First-principles data

Al3PAs2 (No. 156) was studied in DFT-LDA, where its electron effective mass equals 0.32 m_e.

tetragonal TiPbO3 (No. 99) was studied in GGA-PBEsol (remark: doubtful), where its electron effective mass equals 0.84 m_e.